C12H32CaO19 (space group C2) by HSE06 hybrid DFT -> computed least direct gap 6.57 eV, computed band gap with spin-orbit coupling 6.49 eV
Mg2Mn3VS8 (magnesium manganese vanadium sulfide) (space group C2/m) by r2SCAN meta-GGA -> bulk over shear modulus 2.85, longitudinal sound speed 5.79 km/s, transverse sound speed 2.83 km/s, mean sound speed 3.18 km/s, Debye temperature 352 K, minimum lattice thermal conductivity 0.88 W/(m K)
V2Mn2Ga intermetallic (space group I4mm) by r2SCAN meta-GGA -> nearest neighbours (V–Mn) 2.58 Å, nearest neighbours (Mn–Ga) 2.65 Å
Ac2OC2N4 (space group C2/c) by r2SCAN meta-GGA -> electrons per atom (filled shells, Ac 6d) 1.1, band centre from the valence band top (filled shells, Ac 6d) -2.96 eV, electrons per atom (filled shells, Ac 5f) 0.4, band centre from the valence band top (filled shells, Ac 5f) -2.40 eV, electrons per atom (filled shells, C 2p) 1.9, band centre from the valence band top (filled shells, C 2p) -4.72 eV
Ba2Au4InGa3 (space group P-4m2) by r2SCAN meta-GGA -> nearest neighbours (Au–Ga) 2.61 Å, nearest neighbours (Au–In) 2.78 Å, nearest neighbours (Ba–Au) 3.50 Å
Ca2Cu4SnGe3 (calcium copper tin germanide) (space group P-4m2) by r2SCAN meta-GGA -> nearest neighbours (Cu–Ge) 2.38 Å, nearest neighbours (Cu–Sn) 2.59 Å, nearest neighbours (Ca–Ge) 3.16 Å
Ti2RuGa2 intermetallic (space group P4/mbm) by r2SCAN meta-GGA -> permittivity at 633 nm (ε1) 7.8, permittivity at 633 nm (ε2) 29
Y3Au2Ga7 intermetallic (space group Cmmm) by r2SCAN meta-GGA -> mean Bader basin volume (Y) 16.2 Å³, mean Bader basin volume (Au) 26.3 Å³, mean Bader basin volume (Ga) 19.5 Å³
Bi3ZrNbO9 (bismuth zirconium niobium oxide) (space group P21) by r2SCAN meta-GGA -> mean Bader charge (Bi) 1.98 e, mean Bader charge (Zr) 2.66 e, mean Bader charge (Nb) 2.83 e, mean Bader charge (O) -1.27 e
AuTa2Se6 (gold tantalum selenide) (space group C2/m) by r2SCAN+rVV10 -> plasma frequency 2.01 eV, rms Fermi velocity 3.43 ×10⁵ m/s, resistivity times mean free path 48.3 ×10⁻¹⁶ Ω m², lowest plasma frequency 0.68 eV, highest plasma frequency 3.19 eV, resistivity times mean free path along best axis 20.7 ×10⁻¹⁶ Ω m²
Rb2NpF8 (rubidium neptunium fluoride) (space group I4/mmm) by r2SCAN+U -> energy of formation -3.13 eV/atom
Ni8BP2 (space group C2/m) by r2SCAN meta-GGA -> absorption of a small sphere in water (400 to 700 nm) 17 μm²/μm³, absorption of a small sphere in water (700 to 1350 nm) 5.0 μm²/μm³